formula & system & method & minimum Ni-Ru distance [Å] & Bader-analysis charge state of the nickel solute (negative = electrons gained) [e] & grain boundary expansion relative to the clean boundary, measured along the boundary normal [Å] \\
\hline
Ni-doped Σ7 (0001) twist grain boundary of hcp Ru & substitutional (Ru replaced), solute loading 0.75 atoms per nm² & DFT-r2SCAN & 2.44 & 0.00 & -0.01 \\